Computed values

When the reaction MoH2Cp2* → MoH2(cyclo[CCHCHCHCH])(Cp)* + H* on Mo(110) precovered with 11.4 H per nm² (surface cell area 1.75 nm²) is calculated with harmonic transition-state theory on RPBE//rev-vdW-DF2 (remark: the barrier may be far too high, as the path may not begin at the reactant's lowest pose; may be too fast, as any rise to the separated fragments isn't counted), the log10 of the reactive sticking coefficient at 300 °C, neglecting site blocking by the layer is -1.3.

When the reaction Ru(C6H6)(chd)* → Ru(cyclo[CCHCHCHCHCH])(chd)* + H* on Ru(0001) precovered with 3.8 NH per nm² (1.59 nm² cell, chd: 1,3-cyclohexadiene) is calculated with harmonic transition-state theory on optB88-vdW//rev-vdW-DF2 (remark: the same calculation in rev-vdW-DF2 missed its lab check on clean surfaces' barriers; any barrier to entering the layer is left out; may be too fast, as any rise to the separated fragments isn't counted), the log10 of the reactive sticking coefficient at 300 °C, neglecting site blocking by the layer is -0.8.

When MoCl5* dissociation into MoCl4* and Cl* on the Si-terminated (112) surface of tetragonal MoSi2 with 7.3 preadsorbed H atoms per nm² (surface cell area 1.24 nm²) is calculated with harmonic transition-state theory on optB88-vdW//rev-vdW-DF2 (remark: the same calculation in rev-vdW-DF2 missed its lab check on clean surfaces' barriers; the surface itself rearranges; the layer rearranges into a higher form than its reference, and a lower one may exist; may be too fast, as any rise to the separated fragments isn't counted), the log10 of the reactive sticking coefficient at 300 °C, neglecting site blocking by the layer is 0.0.

When dissociation of adsorbed C2H2 into 2 adsorbed CH on Ir(111) at a B precoverage of 23.3 nm⁻² (surface cell area 1.03 nm²) is calculated with harmonic transition-state theory on rev-vdW-DF2 (remark: this method missed its lab check on clean surfaces' barriers; the saddle has no imaginary mode on a rigid slab; the surface itself rearranges; the layer rearranges into a higher form than its reference, and a lower one may exist; the search may have missed a lower arrangement of the layer), the log10 of the reactive sticking coefficient at 300 °C is 0.0.